Q: What does r²SCAN give for Ti2V2Ru (101) (I4/mmm, No. 139) (top layer Ti, then V)?
A: The moment within spheres of topmost atoms (V) is 2.11 μB.